{"compound": "ScAl", "space_group": "Pm-3m", "system": "one added atom of scandium, Al-site kick-out, with the displaced Al kept in the cell", "method": "GGA-PBEsol", "remark": "may depend on the cell's size; it's magnetic in only some functionals", "m_loc(Sc defect), sign relative to the total moment of the cell [μ_B]": 0.00}